DFT results

At the r²SCAN+rVV10 level, MoCl5 adsorbed on a full inhibitor layer of (dimethylamino)trimethylsilane (bound by SiMe3(NMe2) + H* → SiC3H9* + C2H7N; 2.8 per nm²), less one molecule per cell, on a-SiO₂ with an OH site density of 4.1 sites/nm² (supercell area of 1.45 nm²) (remark: not checked against measurements; one patch of a glass that a learned potential made; the slab has a lower form) shows a molecular adsorption energy (negative if bound) of -0.66 eV.
According to hybrid DFT (HSE06), B at an interstitial site (Bᵢ) in rhombohedral molybdenum disulphide (remark: a lower state may be missing; a charge may not be stable; this method missed its lab check on levels) has a zero phonon line (electron capture at charge 0) of 0.77 eV, a relaxation energy (electron capture at charge 0) of 0.05 eV, an emission peak if radiative (electron capture at charge 0) of 0.72 eV and an emission width at 300 K (electron capture at charge 0) of 0.11 eV.